First-principles data

GAM predicts that Al1 Cu1 Pt2 [Pmmm] (remark: without LO-TO splitting) has a highest phonon wavenumber at q = 0 (without LO–TO splitting) of 313 cm-1. HSE06 gives Ac1 La1 S2 Se2 Tl2 [P2/m] (shear strain of +0.75% between the [010] and [100] directions) a calculated VBM–CBM gap of 2.54 eV.